* rhombohedral LaAlO$_3$, +0.8% [1$\bar{1}$00] uniaxial strain: DFT-LDA mean strain normal to the load axis -0.224 %
* ZrGeO4 in I41/a, +2.25% uniaxial strain along [001]: DFT (PBEsol) mean strain normal to the load axis -0.504 %
* SnPtS$_4$ in P3m1, no. 156, -2.4% [11$\bar{2}$0] uniaxial strain: PBE+D3(BJ) mean strain normal to the load axis 0.770 %
* CdZnTe$_2$ in P3m1, no. 156, +0.8% [1$\bar{1}$00] uniaxial strain: DFT (PBEsol) mean strain normal to the load axis -0.245 %
* In2Ga2Sb3P in R3m, +4.5% uniaxial strain along [11-20]: DFT (PBE) mean strain normal to the load axis -1.282 %
* Hf$_2$WTi$_2$C$_5$ in R3m, no. 160, +1.5% [1$\bar{1}$00] uniaxial strain: DFT (PBEsol) mean strain normal to the load axis -0.314 %
* GaAlO3 in R3c, +1.5% uniaxial strain along [0001]: DFT (PBEsol) mean strain normal to the load axis -0.303 %
* ReCl$_6$ in R$\bar{3}$, no. 148, -2% [0001] uniaxial strain: r²SCAN+rVV10 mean strain normal to the load axis 0.406 %
* GaAlSb$_2$ in P$\bar{4}$m2, no. 115, +1% [110] uniaxial strain: DFT (PBE) mean strain normal to the load axis -0.302 %
* CsCdBr3 in P63/mmc, +1% uniaxial strain along [11-20]: DFT (PBE) mean strain normal to the load axis -0.228 %
* trigonal Te in P3121, -0.75% uniaxial strain along [11-20]: PBE+D3(BJ) mean strain normal to the load axis 0.208 %
* InGaN$_2$ in P3m1, no. 156, +1% [11$\bar{2}$0] uniaxial strain: DFT (PBE) mean strain normal to the load axis -0.267 %